First-principles data

We ran PBEsol on ZrTiCoSi2 [I-4m2] and found that its net moment is 0.19 μB per atom.
When Zr$_{2}$AlN MAX phase is calculated with r2SCAN, the density of states within about 0.2 eV of the Fermi level is 0.365 states/eV per atom.
We ran PBEsol on the (110) surface of NaScHgCd [P4mm] (9.8 Å film) and found that its surface energy is 0.80 J/m².
We ran PBE on GeSiSO$_{3}$ [P1, No. 1] and found that its volume is 17.7 Å³ per atom.
When BaBiO$_{2}$Br (100) [I4mm, No. 107] (slab thickness = 6.1 Å) is calculated with HSE06, the electron affinity is 2.97 eV.
When PbSi$_{2}$Ge$_{3}$ [Imm2, No. 44] is calculated with PBE, the density of states within about 0.4 eV of the Fermi level is 0.117 states/eV per atom.
We ran LDA on a neutral nitrogen vacancy (VN) (next to 1 Ge and 3 Zn) in ZnGeN$_{2}$ [R3m, No. 160] (supercell size: 28 atoms, reference: pure elements) (remark: doubtful: it includes the strain energy of another functional's geometry) and found that its defect formation energy is 2.01 eV.
When a zinc-on-iron substitution (ZnFe) in CoFe [R-3m, No. 166] (site fraction 1/16) is calculated with PBE, the density of states within about 0.4 eV of the Fermi level is 1.147 states/eV per atom, the spin polarisation near the Fermi level is -45.75 %, the net spin moment of the cell is 62.74 μB and the largest spin moment on one atom is 2.486 μB.